Calculated properties

With r2SCAN+rVV10, we obtain for HfCp(NMe2)3 adsorbed on Si(110), with one H on each top Si atom (coverage 0.80 per nm², intact) a nearest nonbonded approach of adsorbate H to surface Si of 2.92 Å, a largest Hf-C bond length change upon adsorption of -0.034 Å, a largest Hf-N bond length change upon adsorption of 0.016 Å and a largest C-H bond length change upon adsorption of 0.014 Å.